Calculated properties

With DFT (r2SCAN), we obtain for NbNi (P21/m) a v_t (polycrystal) of 2.777 km/s and a θ_D from elastic constants of 384.8 K.

With DFT (r2SCAN), we obtain for monoclinic ZnSbO2I (P2_1/m) (remark: doubtful: it relaxed to a cell whose proportions differ from the given one's by over 8%) a v_t (polycrystal) of 1.639 km/s and a θ_D from elastic constants of 194.1 K.

Calculations on orthorhombic Mn3Co4Ru2Bi3 (Imm2) with MACE-MPA-0 (machine-learned potential) yield a v_t (polycrystal) of 2.141 km/s and a θ_D from elastic constants of 289.7 K.

Calculations on tetragonal FeCo4Ga3 (P4/mmm) with DFT-PBEsol yield a v_t (polycrystal) of 3.016 km/s and a θ_D from elastic constants of 447.2 K.